According to r2SCAN+rVV10, monoclinic (P21/c) ZrO2 with Er on 6.25% of the cation sites and compensating vacancies on 1.56% of the O sites (clamped to the polar phase's (001) plane at 0% biaxial strain, in its own lowest orientation, one quasi-random Zr30Er2O63 cell) has an effective coordination number of Er of 6.8, a mean bond length of Er of 2.260 Å, an effective coordination number of Zr of 6.6, a mean bond length of Zr of 2.136 Å, an effective coordination number of O of 3.4 and a mean bond length of O of 2.142 Å.